Simulation summary

- TaMoC2 (P-6m2), (11-20) surface, 4.4 Å film: r²SCAN density of states N(E) averaged over approximately EF ± 0.2 eV 0.568 states/eV per atom
- ZnSiSb₂ (R3m, #160), (11-20)-oriented surface, 6.4 Å film: GGA-PBE density of states N(E) averaged over approximately EF ± 0.2 eV 0.561 states/eV per atom
- rock-salt ZrN (Fm-3m, #225), (110)-oriented surface, 6.5 Å film: GGA-PBEsol density of states N(E) averaged over approximately EF ± 0.2 eV 0.461 states/eV per atom
- Al₃Cu₂Ni₂ (C2/m, #12): DFT-LDA density of states N(E) averaged over approximately EF ± 0.2 eV 0.391 states/eV per atom
- Al₂PtRh (P4/mmm, #123), (110)-oriented surface, 8.8 Å film: GGA-PBE density of states N(E) averaged over approximately EF ± 0.2 eV 0.325 states/eV per atom
- CaF2-type CoSi₂, (110)-oriented surface, 9.4 Å film: revPBE density of states N(E) averaged over approximately EF ± 0.2 eV 0.556 states/eV per atom
- SiC (P6₃/mmc, #194), (10-10)-oriented surface, 12.4 Å film: r2SCAN+D3(BJ) density of states N(E) averaged over approximately EF ± 0.2 eV 0.345 states/eV per atom
- AgSb₂AlSe₅ (P3m1, #156), sheet, 1 layer: optB88-vdW density of states N(E) averaged over approximately EF ± 0.2 eV 0.229 states/eV per atom
- C49 TiSi₂: optB88-vdW density of states N(E) averaged over approximately EF ± 0.2 eV 0.273 states/eV per atom
- Si₂CGe (P-4m2, #115), (100)-oriented surface, 8.7 Å film: GGA-PBEsol density of states N(E) averaged over approximately EF ± 0.2 eV 0.202 states/eV per atom
- MgO, (110) film, about 8 Å thick, with Cu for the outermost Mg: GGA-PBE density of states N(E) averaged over approximately EF ± 0.2 eV 0.483 states/eV per atom
- NiCoSi₂ (Pmc2₁, #26), (010)-oriented surface, 11.5 Å film: GGA-PBEsol density of states N(E) averaged over approximately EF ± 0.2 eV 0.501 states/eV per atom